Within HSE06 with spin-orbit coupling, on the junction's k-mesh, CdInPS (R3m, rhombohedral) (donors: 5, acceptors: 5, bias: 0.3) is found to have a calculated band gap of the junction's crystal, with spin-orbit coupling of 1.54 eV.